formula & symmetry & method & net spin moment [Bohr magnetons per atom] \\
\hline
monoclinic Co$_{3}$O$_{12}$Si$_{4}$ & C2 & r²SCAN+U & 0.00 \\